Simulation summary

Within PET-OMat-S (machine-learned potential), tetragonal V4WRu in P4/mmm is found to have a shear modulus (Hill average) of 82.35 GPa, a Young's modulus (Hill average) of 219.4 GPa, an elastic constant C11 of 364.0 GPa, an elastic constant C12 of 147.8 GPa, an elastic constant C13 of 144.7 GPa and an elastic constant C33 of 361.5 GPa.
Ir4Pt4Cu5Ni in P1 was studied in r²SCAN, where its density equals 16.96 g/cm³, its mean distance to the nearest neighbour equals 2.599 Å, its lattice constant a equals 5.413 Å, its lattice constant b equals 5.867 Å, its lattice constant c equals 7.042 Å and its mean distance from Cu to its 12 nearest neighbours equals 2.666 Å.
Within PBEsol, v_Sr^× (site 2 of 2) in trigonal Sr3Fe2SnO9 in P-3 (45-atom supercell, referenced to the pure elements) is found to have a formation energy of 7.28 eV.
V_P^× (site 3 of 5) in monoclinic InAl5P5Sb in Cm (supercell of 36 atoms) was studied in r²SCAN, where its mean outward shift of the defect site's first shell of neighbours equals -0.176 Å and its largest shift of a host atom equals 0.729 Å.